Computed values

clean W(110), full inhibitor layer of acetone (bound by acetone → C3H5O* + ½ H2), 1.48 nm² supercell, coverage of 4.7 molecules/nm²
functional: rev-vdW-DF2//r²SCAN+rVV10
remark: r2SCAN+rVV10 missed its lab check on layers' densities and losses
average reaction energy per molecule: -1.50 eV
reaction energy of putting back the most weakly held molecule: -0.72 eV

Ru on Pt's site in free-standing monolayer 1T-PtS2
functional: r²SCAN+rVV10
remark: a lower bound, as the guest's own compounds aren't counted; not checked against measurements
E_f(q = 0), Pt-rich, μ_Ru = μ(hcp Ru): 1.01 eV
E_f(q = 0), S-rich, μ_Ru = μ(hcp Ru): -0.10 eV

cubic nickel monoaluminide [Pm-3m], stretched along [211], otherwise unconstrained
functional: DFT-r2SCAN
minimum phonon frequency over q-points commensurate with a small supercell at a tensile strain of 17.5% (excluding acoustic modes at Γ, imaginary given as negative): 2.03 THz

aqueous oxidation of the Si-C bond of SiF3-CH3 (a cluster model of a low-k organosilicate) by peracetic acid, 3 additional explicit water molecules, 1 M etchant, stepwise oxidation
functional: PBE0-D3(BJ)/SMD//B3LYP-D4
remark: this method missed its lab check; the change with temperature is unreliable
decadic logarithm of the Eyring–Polanyi rate per bond in s⁻¹ at 80 °C with etchant at 1 mol dm⁻³: -6.9

gaseous GaEtCl, name: chloro(ethyl)gallium
functional: B2GP-PLYP-D3(BJ)//ωB97X-D3(BJ)
remark: not checked against measurements
vertical IE: 7.81 eV
adiabatic ionization energy: 6.82 eV
vertical electron affinity (VEA): 1.29 eV
AEA: 1.81 eV
negative-ion vertical detachment energy: 2.15 eV

H2O on F-precovered Ir(111) (13.6 F/nm²), surface cell area 1.03 nm²
functional: optB88-vdW//rev-vdW-DF2
remark: the same calculation in rev-vdW-DF2 missed its lab check on clean surfaces
Ead (negative = bound): -2.00 eV
coverage-induced change in adsorption energy from the clean surface (positive if weaker): -1.48 eV

CuAu-I ordered InGaAs2 [P-4m2], Si on Ga's site next to interstitial H, In and Ga in alternate (001) planes (the real alloy is mostly random), charge 0, atom: As with 1 Ga at 2.47 Å, 2 In at 2.62 Å and 1 Si at 2.95 Å, 2.9 Å from the defect
functional: HSE06 ΔSCF on r²SCAN geometries
remark: such values missed their lab check; one k-point can split like atoms by about 0.3 eV
As 3d core-electron binding energy shift (ΔCEBE) relative to the pristine lattice: -0.35 eV

hexagonal trisilicon tetranitride [P63/m], β-Si3N4 prototype, balanced biaxial tensile strain in (0001), Poisson relaxation allowed along the normal
functional: DFT-r2SCAN
smallest elastic wave modulus when biaxially strained by 12%: 55.8 GPa

the reaction C2H5* → CH3* + CH2* on Si-terminated MnP-type RhSi(011) (axes b < a < c)
functional: harmonic transition-state theory on rev-vdW-DF2
remark: this method missed its lab check on barriers
log₁₀ of the forward rate constant kf (s⁻¹) at 200 °C: -10.2
log₁₀ of the forward rate constant kf (s⁻¹) at 300 °C: -6.2
log₁₀ of the forward rate constant kf (s⁻¹) at 400 °C: -3.3
log10 of the backward rate constant in site⁻¹ s⁻¹ at 300 °C and unit coverages: -4.3

gaseous PH(SiH3)⁺, singlet, rearranged, cation of: hydrido(silyl)phosphorus
functional: ωB97X-D3(BJ)
Hirshfeld charge of the phosphorus atom: 0.18 e

gas-phase reaction MoCl3(OH)2 → MoCl2(OH)2 + Cl
functional: PBE0-D3(BJ)
DH_298 (bond dissociation enthalpy): 242.9 kJ mol⁻¹
reaction entropy ΔSr (298 K, 1 bar): 140 J/(mol K)

amorphous multicomponent oxide with In, Ga and Zn cations in a mole ratio of 1:4:1, O atom (bonded to 2 Ga and 2 Zn; 3.78 Å from the defect) at interstitial H (charge -1; as a hydroxyl; nearest metals Ga at 2.6 Å, In at 2.7 Å, In at 2.8 Å, In at 2.9 Å and Zn at 2.9 Å)
functional: DFT-r2SCAN
remark: such values missed their lab check; a learned potential made the glass; metals trap two of the electrons, and in HSE06 such forms are almost never as stable as charge +1; includes a lasting rearrangement of the glass
¹⁷O QCC (C_Q): -2.39 MHz
asymmetry parameter of the nuclear quadrupole interaction: 0.12

pair of neutral V and Y atoms in vacuum, lowest-energy state found, separate α and β spatial orbitals
functional: scalar-relativistic LDA
remark: unlike r2SCAN's
number of excess majority-spin electrons at a distance of 1.2 Å: 2
number of excess majority-spin electrons at a distance of 1.3 Å: 2
number of excess majority-spin electrons at a distance of 1.4 Å: 2
number of excess majority-spin electrons at a distance of 1.5 Å: 2
number of excess majority-spin electrons at a distance of 1.6 Å: 2

gaseous hexafluoroethane (C2F6), F atom (bonded to C; one of 6 alike), molecule in vacuo
functional: r²SCAN+rVV10
d(F–C): 1.33 Å

the gas-phase dissociative electron attachment e⁻ + SiH2(OMe)2 → SiH(OMe)2⁻ + H
functional: CCSD(T)//ωB97X-D3(BJ)
remark: not checked against measurements
thermodynamic threshold energy at 0 K: 2.76 eV

amorphous Ta2O5 with 4.7×10¹⁴ OH/cm², reaction O-H* + hexyne → O-(hexyne·H)* (hexyne = 3-hexyne), 1.27 nm² supercell
functional: rev-vdW-DF2//r²SCAN+rVV10
remark: not checked against measurements; one patch of a glass that a learned potential made; the slab has a lower form
energy of the adsorbed products relative to the separated reactants, with surface annealing: -1.66 eV

EtOH adsorbed on TiN(111), with a full layer of NH in the places of the next N, associative (non-dissociative) adsorption at 1.08 nm⁻²
functional: rev-vdW-DF2
remark: not checked against measurements; an idealized termination
energy of adsorption, negative when adsorption is favorable: -0.40 eV

cation-deficient wurtzite Al0.67Sc0.33N with 4.17% of cation sites vacant to compensate Hf on 12.5% of cation sites, zero stress, single Al24Sc16Hf6N48 SQS, monodomain state
functional: DFT-r2SCAN
remark: not checked against measurements; functionals disagree widely
piezoelectric stress constant e33: 3.29 C/m²

amorphous multicomponent oxide with In, Ga and Zn cations in a mole ratio of 4:2:3, Zn atom (bonded to 3 O at 1.87 to 1.95 Å), defect-free, melt-quenched sample 3
functional: DFT-r2SCAN
remark: such values missed their lab check; a learned potential made the glass
C_Q(⁶⁷Zn): 53.1 MHz
asymmetry parameter of the nuclear quadrupole interaction: 0.35

SiMe2Cl2 adsorbed on bare Ge(100), with buckled dimers (p(2×2)), associative (non-dissociative) adsorption at 0.78 nm⁻²
functional: RPBE-D3//r²SCAN+rVV10
remark: the same calculation in r2SCAN+rVV10 missed its lab check; at best metastable, as a reacted form is lower in r2SCAN+rVV10
energy of adsorption, negative when adsorption is favorable: -0.42 eV

amorphous SiO2 sandwiched between Mo(110) electrodes with 1.8 additional O atoms/nm², Si atom (bonded to 3 O at 1.66 to 1.72 Å and 1 Mo at 2.63 Å; 2.3 Å into the amorphous SiO2 from the electrode's outer plane) in a stack
functional: r²SCAN ΔSCF
remark: atoms' shifts narrowly missed their lab check; one small model of the interface; the stack has a lower, rebuilt form; the shift's zero is unsure by a few tenths of an eV; the frozen core made Si's shifts 12% too large in test molecules
core-level shift (CLS) of Si 2p from its mean binding energy in amorphous SiO2 between 3 and 5.5 Å from the metal: -1.66 eV

T2-phase Ta5GeB2, r2SCAN-relaxed structure
functional: r²SCAN + SOC + Boltzmann transport with a constant relaxation time
remark: the same calculation in r2SCAN missed its lab check on Hall coefficients for a constant mean free path
ordinary RH at 295 K (H ∥ a, low-field limit, negative if electron-like): 5.37 ×10⁻¹⁰ m³/C
normal Hall coefficient at 295 K in a weak magnetic field parallel to c (negative for n-type conduction): 2.51 ×10⁻¹⁰ m³/C
ordinary Hall coefficient R0 in the weak-field limit at 295 K, averaged over directions (negative for electron-like carriers): 4.42 ×10⁻¹⁰ m³/C

first intermediate in the aqueous cleavage of the Ta-O bond of TaO(OH)2-OTaO(OH)2 (a cluster model of Ta2O5) by H2O2 (keeping its O-O bond), 3 further explicit waters, etchant at 1 mol/L, a path on which the metal first binds the new group; at this point: with the bond whole and a new group other than water on the metal
functional: B3LYP-D4/C-PCM
Ta–O distance to the leaving group: 1.890 Å

Si-doped polar orthorhombic ZrO2 (Pca2₁) with Si on 6.25% of cation sites, 0% biaxial strain relative to the polar phase's (111) plane, lowest-energy orientation for this phase, one Zr30Si2O64 SQS cell
functional: DFT-PBEsol
remark: not checked against measurements
shortest edge length of the pseudo-cubic unit cell: 5.040 Å
intermediate pseudocubic lattice parameter: 5.043 Å
longest pseudocubic lattice parameter: 5.277 Å